| crystal | space group | case | theory | remark | result |
|---|---|---|---|---|---|
| tetragonal CrGe2LaMn | #119 | - | DFT (LDA) | not the ground state | net magnetic moment 0.56 μB per atom |
| tetragonal CaO2STi | #123 | - | DFT-r2SCAN | - | volume 14.8 Å³ per atom |
| rhombohedral Cd2SSe | #160 | - | DFT-PBEsol | - | lattice constant a 4.212 Å; lattice constant c 20.68 Å; density 5.266 g/cm³; mean distance to the nearest neighbour 2.553 Å |
| hexagonal Mn2STe | #187 | +3.6% [11-20]/[0001] shear strain | PBE+D2 | - | computed band gap 0.00 eV |